Calculated properties

tetragonal YGe [I41/amd, #141], (001) face, 16.0 Å thick layer by PET-MAD-S 1.6 (machine-learned potential) → E_surf 1.02 J m-2
orthorhombic ordered Mg2.5Zn0.5Ag [Pbam, #55], point defect Cu_{Zn}, 1/4 substitution by r2SCAN+D3(BJ)-ATM → density of states within about 0.4 eV of the Fermi energy 0.278 states/eV per atom
double perovskite Ba2CaTeO6, (110) face, 5.9 Å thick layer by HISS+SOC → valence band maximum below the vacuum level 6.58 eV
tetragonal ordered CaSe0.8Te0.2 [I4/m, #87], (001) face, 6.0 Å thick layer by HSE12+SOC → EA 2.00 eV
orthorhombic Sb7As [Fmm2, #42] by HSE06+D3(BJ) (remark: doubtful: it includes the strain energy of another functional's geometry) → alloy formation energy referenced to the Imma phases of antimony and arsenic 12.08 meV per atom
orthorhombic Cs2CaClI3 [Immm, #71], (010) face, 15.1 Å thick layer by DFT-PBEsol → calculated min. direct gap 3.808 eV
monoclinic Ga3P2As [C2/m, #12], (100) face, 11.8 Å thick layer by OFR2 → valence band maximum below the vacuum level 4.65 eV
Sc3Zr2Co2, (001) surface slab, ca. 15 Å thick, in the ordered crystal's own setting, outermost Sc sites occupied by Y by DFT-HSE06 → calculated E_gap 0.00 eV
Ta2InSe2S2 [Imm2], (100) surface, 6.8 Å film by DFT-r2SCAN → average nearest-neighbor distance ⟨d_NN⟩ 2.501 Å, vertical distance between the film's topmost and bottommost nuclei 5.503 Å, minimum interatomic distance 2.327 Å
Ge2Mg2Se2STe [Cm] by DFT-PBEsol → formation enthalpy -0.67 eV per atom
In2AlSb3 [Pmmn], (100) surface, 10.0 Å film by DFT-r2SCAN (remark: doubtful: it includes the strain energy of another functional's geometry) → E_surf 0.33 J m-2
cubic Co7Pt [Fm-3m, #225] by DFT-PBEsol → net magnetic moment μ 1.48 Bohr magnetons per atom
HfTi2Pt4Sb4 [I-42m], Nb substituting for Ti, 1 in 8 by BEEF-vdW → calculated occupied-unoccupied gap 0.000 eV
triclinic ordered PbS0.625Se0.375 [P-1, #2], neutral point defect Se_{Pb} (site 4 of 4), 32-atom cell, μ_i = μ_i(pure element) by OFR2 (remark: doubtful: it includes the strain energy of another functional's geometry) → formation energy E_f 2.39 eV
triclinic ordered NbW0.5Mo0.5Se4 [P1, #1], neutral point defect Vac_{Se} (site 7 of 8), 24-atom cell, μ_i = μ_i(pure element) by r2SCAN-L (remark: doubtful: it includes the strain energy of another functional's geometry) → formation energy E_f 2.46 eV
hexagonal V3C2Si [P63/mmc, #194], point defect As_{Si}, 1/8 substitution by DFT-r2SCAN → length of lattice vector a 2.940 Å, unit-cell parameter c 16.84 Å, average nearest-neighbor distance at the 6-coordinate dopant site 2.562 Å, atomic volume change ΔΩ/Ω_0 0.557 %